Calculated properties

Calculations on TlI (space group Fm-3m, #225) with r2SCAN+rVV10 yield a mean atoms-in-molecules (AIM) basin volume for Tl of 33.8 Å^3 and a mean atoms-in-molecules (AIM) basin volume for I of 50.3 Å^3.

With r2SCAN+rVV10, we obtain for LiGdPo2 (space group R-3m, #166) a VB1–VB2 splitting in the spin channel of the VBM of 0.00 eV.

With r2SCAN, we obtain for SrRh2Ga (space group R-3m, #166) a volume-normalized absorption cross section of a small nanosphere in water (400–700 nm) of 23 μm²/μm³ and a volume-normalized absorption cross section of a small nanosphere in water (700–1350 nm) of 4.9 μm²/μm³.

With r2SCAN, we obtain for Am2GeMoO8 (space group I-4, #82) a magnetization of 0.91 T.

With r2SCAN, we obtain for Na3AgU2S6 (space group C2/m, #12) a U-site μ_spin magnitude (incl. SOC) of 1.79 Bohr magnetons and a net spin magnetic moment including spin–orbit interaction of 3.77 μB per formula unit.

With r2SCAN, we obtain for Ca3Ni2Ge4 (space group C2/m) a resistivity–mean free path product along the worst axis of 70.9 ×10⁻¹⁶ Ω m².

Calculations on C5H8FNO2 (space group P212121, #19) with r2SCAN+rVV10 yield an incompressibility of 24 GPa.

Calculations on BiPdF6 (space group Fm-3m) with r2SCAN yield a mean atoms-in-molecules (AIM) basin volume for Bi of 16.8 Å^3, a mean atoms-in-molecules (AIM) basin volume for Pd of 12.6 Å^3 and a mean atoms-in-molecules (AIM) basin volume for F of 16.6 Å^3.

Calculations on ordered K0.5Na0.25Li0.25I (space group Imma, #74) with r2SCAN+rVV10 yield an average Bader charge of K of 0.82 e, an average Bader charge of Na of 0.87 e, an average Bader charge of Li of 0.92 e and an average Bader charge of I of -0.86 e.

Calculations on TlCuScF6 (space group C2) with r2SCAN+U yield a Cu-site μ_spin magnitude (incl. SOC) of 0.81 Bohr magnetons and a net spin magnetic moment including spin–orbit interaction of 1.00 μB per formula unit.

With r2SCAN+rVV10 shifted to the HSE06 gap, we obtain for K2CaSnTe4 (space group I-42m, #121) a n(0) of 2.54, a high-frequency dielectric constant of 6.44, a refractive index at a wavelength of 589 nm of 2.91, a Δn (long-wavelength limit) of 0.131, a refractive-index anisotropy at 589 nm of 0.178 and an optical absorption edge at 1 μm⁻¹ (direct transitions only) of 2.40 eV.

With r2SCAN, we obtain for Y2CoIrGa (space group Imm2, #44) a minimum Co–Ir interatomic distance of 2.44 Å, a minimum Co–Ga interatomic distance of 2.53 Å and a minimum Y–Co interatomic distance of 2.87 Å.